First-principles data

We ran GGA-PBEsol on CsLiMnTe₂ (space group I4̄m2, No. 119) (+1.6% biaxial strain in the (001) plane) (remark: not the ground state) and found that its net magnetization is 1.0 Bohr magnetons per atom.